DFT-PBE run on MgZnO2 (space group R-3m), R-3m order with 50% unlike pairs finished: energy relative to the R-3m ordering with 25% unlike pairs = -2.699 meV per atom
DFT (LDA) run on CaZnO2 (space group R3m), R3m order with 38% unlike pairs (remark: doubtful: it includes the strain energy of another functional's geometry) finished: energy relative to the R-3m ordering with 25% unlike pairs = -6.846 meV per atom
PET-OMat-S (machine-learned potential) run on rhombohedral ordered Sc0.5Al0.5N (space group R-3m), R-3m order with 38% unlike pairs finished: energy relative to the R-3m ordering with 25% unlike pairs = -2.369 meV per atom